Simulation summary

CoMoGe (space group P63mc), at 6 GPa
functional: mBEEF
remark: doubtful: it includes the strain energy of another functional's geometry
enthalpy relative to the Pnma phase: 102.7 meV/atom